Calculated properties

With r2SCAN+rVV10, we obtain for the etch step (*Si)2(*SiF)SiF → (*Si)2SiF2 + *Si (F moving from its neighbour; once the site has reacted with 1 F2) on clean p(2×2)-reconstructed Si(100) surface with buckled dimers (1.18 nm² cell) a ΔE_ZPE for the activation barrier of -0.04 eV and a zero-point correction to the reaction energy of -0.02 eV.
With r2SCAN+rVV10, we obtain for the etch step (*O)2SiF(OH) + HF(g) → (*O)2SiF2 + H2O(g) (HF replacing OH) on (0001)-oriented α-quartz (SiO2) with 9.7 × 10¹⁴ geminal surface hydroxyls per cm² (1.44 nm² cell) a ΔZPE‡ (relative to the adsorbed state) of -0.06 eV, a ZPE(TS) − ZPE(separated reactants) of 0.02 eV, a ZPE(adsorbed reactant state) − ZPE(separated reactants) of 0.08 eV and a zero-point contribution to ΔE_rxn from separated reactants to separated products of 0.00 eV.